Calculated properties

[r²SCAN] Lu3CO2 (C2/c): r2SCAN resistivity of a square wire of width 8 nm at 300 K = 35.3 μΩ cm
[r²SCAN] HfTi4N4 (C2/m): r2SCAN resistivity of a square wire of width 8 nm at 300 K = 64.7 μΩ cm
[r²SCAN] Au3Tl2Te2 (I213): r2SCAN resistivity of a square wire of width 8 nm at 300 K = 101.8 μΩ cm
[r²SCAN] Sc3SiSe2 (Immm): r2SCAN resistivity of a square wire of width 8 nm at 300 K = 28.7 μΩ cm
[r²SCAN] LuZnSn (P63/mmc): r2SCAN resistivity of a square wire of width 8 nm at 300 K = 53.0 μΩ cm
[r²SCAN] Hf3GaC2 (P63/mmc): r2SCAN resistivity of a square wire of width 8 nm at 300 K = 29.2 μΩ cm
[r²SCAN] La4CO3 (Cmmm): r2SCAN resistivity of a square wire of width 8 nm at 300 K = 40.0 μΩ cm
[r²SCAN] Sr2InGe (P21/m): r2SCAN resistivity of a square wire of width 8 nm at 300 K = 100.8 μΩ cm
[r²SCAN] La2Rh (Pnma): r2SCAN resistivity of a square wire of width 8 nm at 300 K = 112.1 μΩ cm
[r²SCAN] MgHf4N5 (I4/m): r2SCAN resistivity of a square wire of width 8 nm at 300 K = 17.7 μΩ cm
[r²SCAN] CaNi6Si4 (P-6m2): r2SCAN resistivity of a square wire of width 8 nm at 300 K = 26.1 μΩ cm
[r²SCAN] Nb5Sb4 (I4/m): r2SCAN resistivity of a square wire of width 8 nm at 300 K = 61.2 μΩ cm
[r²SCAN] HfZr2C3 (P-3m1): r2SCAN resistivity of a square wire of width 8 nm at 300 K = 55.4 μΩ cm
[r²SCAN] Ni3Si (Pm-3m): r2SCAN resistivity of a square wire of width 8 nm at 300 K = 61.6 μΩ cm
[r²SCAN] MoP2 (Cmc21): r2SCAN resistivity of a square wire of width 8 nm at 300 K = 67.0 μΩ cm
[r²SCAN] Zr3Ta2C5 (R-3m): r2SCAN resistivity of a square wire of width 8 nm at 300 K = 42.6 μΩ cm
[r²SCAN] Y4PtAg3 (Im-3m): r2SCAN resistivity of a square wire of width 8 nm at 300 K = 31.6 μΩ cm
[r²SCAN] Sc2MgZn3 (P-3m1): r2SCAN resistivity of a square wire of width 8 nm at 300 K = 54.4 μΩ cm
[r²SCAN] HfTiC2 (R-3m): r2SCAN resistivity of a square wire of width 8 nm at 300 K = 45.3 μΩ cm
[r²SCAN] Ti4Co7Si6 (Im-3m): r2SCAN resistivity of a square wire of width 8 nm at 300 K = 200.0 μΩ cm
[r²SCAN] ZrTa2C3 (P-3m1): r2SCAN resistivity of a square wire of width 8 nm at 300 K = 34.5 μΩ cm
[r²SCAN] Y3Zr2N4 (C2/m): r2SCAN resistivity of a square wire of width 8 nm at 300 K = 46.8 μΩ cm
[r²SCAN] LaSnO (P4/nmm): r2SCAN resistivity of a square wire of width 8 nm at 300 K = 53.5 μΩ cm
[r²SCAN] Hf3GeC2 (P63/mmc): r2SCAN resistivity of a square wire of width 8 nm at 300 K = 32.6 μΩ cm
[r²SCAN] Y2NiGaGe5 (Amm2): r2SCAN resistivity of a square wire of width 8 nm at 300 K = 45.4 μΩ cm
[r²SCAN] Ti3Ta2C4 (P-3m1): r2SCAN resistivity of a square wire of width 8 nm at 300 K = 41.3 μΩ cm
[r²SCAN] Hf2Nb2C3 (R-3m): r2SCAN resistivity of a square wire of width 8 nm at 300 K = 40.2 μΩ cm
[r²SCAN] TbZrPt6 (Fm-3m): r2SCAN resistivity of a square wire of width 8 nm at 300 K = 24.9 μΩ cm
[r²SCAN] Ho3N2Se (P63/mmc): r2SCAN resistivity of a square wire of width 8 nm at 300 K = 29.1 μΩ cm
[r²SCAN] ScPtSi2 (Pnma): r2SCAN resistivity of a square wire of width 8 nm at 300 K = 32.2 μΩ cm
[r²SCAN] half-Heusler MgPtSb (F-43m): r2SCAN resistivity of a square wire of width 8 nm at 300 K = 25.4 μΩ cm
[r²SCAN] RbZnSn3 (Cmcm): r2SCAN resistivity of a square wire of width 8 nm at 300 K = 20.8 μΩ cm